First-principles data

| crystal | space group | case | functional | remark | hole effective mass mh* harmonically averaged over directions [m0] |
|---|---|---|---|---|---|
| Mo2SSe3 | P-6m2 | - | MS2 | - | 1.113 |
| Bi2FeAlO6 | R3 | -0.75% biaxial strain in the (0001) plane | DFT-LDA | doubtful | 4.649 |